{"formula": "cubic ordered Mg0.25Zn0.75O", "sg": "#215", "case": "under an applied pressure of 8 GPa", "xc": "r²SCAN", "volume [Å³/atom]": 11.3}
{"formula": "SrCaZnGa", "sg": "Amm2", "xc": "PBEsol", "Poisson's ratio (Hill average)": 0.269, "longitudinal speed of sound in a polycrystal [km/s]": 3.673, "transverse speed of sound in a polycrystal [km/s]": 2.064, "elastic Debye temperature [K]": 227.0}
{"formula": "Pb5Se3Te2", "sg": "Immm", "xc": "MACE-MPA-0 (machine-learned potential)", "volume [Å³/atom]": 32.4}
{"formula": "tetragonal Mo3VTa2", "sg": "#123", "xc": "r²SCAN", "density of states within about 0.2 eV of the Fermi level [states/eV per atom]": 0.707, "Drude plasma energy (mean over directions) [eV]": 7.635, "Drude plasma energy (in the basal plane) [eV]": 7.837, "Drude plasma energy (along c) [eV]": 7.214, "resistivity times mean free path, ρλ (mean over directions) [10⁻¹⁶ Ω m²]": 6.892, "resistivity times mean free path, ρλ (in the basal plane) [10⁻¹⁶ Ω m²]": 6.582}
{"formula": "cubic SnGaNi", "sg": "#216", "xc": "PBEsol", "density of states within about 0.2 eV of the Fermi level [states/eV per atom]": 0.351, "mean Fermi velocity [10⁵ m/s]": 9.358, "shear modulus (Hill average) [GPa]": 42.92, "Young's modulus (Hill average) [GPa]": 113.2, "elastic constant C11 [GPa]": 161.2, "elastic constant C12 [GPa]": 75.40}
{"formula": "rhombohedral Cr3N2", "sg": "#166", "case": "[1-100] axis strained uniaxially by -1.6%", "xc": "r²SCAN", "remark": "without LO-TO splitting", "top optical phonon [cm-1]": 638}
{"formula": "orthorhombic WNb", "sg": "#25", "xc": "r²SCAN", "phonon-limited resistivity at 300 K [μΩ cm]": 66.6}
{"formula": "monoclinic MgK2GeSe3S", "sg": "#8", "xc": "r²SCAN", "hole mass (harmonic mean over directions) [m_e]": 0.867, "highest zone-centre vibration of the computed cell [cm⁻¹]": 367.4, "energy of mixing from K2MgGeSe4 and K2MgGeS4 in the I-42m structure [meV/atom]": 3.494}
{"formula": "F", "sg": "Fmmm", "case": "at 3 GPa", "xc": "LDA", "volume [Å³/atom]": 10.4}
{"formula": "Ca3Ag2Zn", "sg": "Cmmm", "xc": "PBEsol", "energy of formation [eV/atom]": -0.25}
{"formula": "In2Al5P4As3", "sg": "R3m", "xc": "DD-PBE0", "calculated smallest direct gap [eV]": 1.811}
{"formula": "CuPt-ordered InGaP2", "sg": "R3m", "xc": "r²SCAN", "volume [Å³/atom]": 23.0}
{"formula": "rhombohedral SrLi4Sb2", "sg": "#166", "xc": "r²SCAN", "hole mass (harmonic mean over directions) [m_e]": 0.324}
{"formula": "tetragonal InSrRb2", "sg": "#123", "xc": "mBEEF", "remark": "doubtful", "density of states within about 0.2 eV of the Fermi level [states/eV per atom]": 1.231, "mean Fermi velocity [10⁵ m/s]": 2.648}
{"formula": "Nb2Ni3Co", "sg": "R-3m", "xc": "PET-MAD-S 1.6 (machine-learned potential)", "volume [Å³/atom]": 12.6}
{"formula": "KAuF6", "sg": "R-3m", "xc": "r²SCAN", "remark": "doubtful: two programs disagree under PBEsol", "birefringence (extraordinary less ordinary index)": 0.056}